First-principles data

ζ-Nb2O5, Zn_{Nb}, site fraction 1/8 | r²SCAN50 | theoretical E_LUMO − E_HOMO: 5.224 eV | total magnetic moment per cell: 3 μ_B | maximum site-projected spin moment: 1.174 μ_B
chalcopyrite CuInTe2 | DFT (PBEsol) | theoretical E_LUMO − E_HOMO: 0.053 eV
Hf1 Mo1 Sb4 (Cm), Sb_{i}^0, 48 atoms/cell | r²SCAN-L | theoretical E_LUMO − E_HOMO: 0.000 eV
Ca2VMnO7 (Cm), neutral O vacancy (site 2 of 5), 33-atom cell | DFT (PBEsol) | theoretical E_LUMO − E_HOMO: 0.556 eV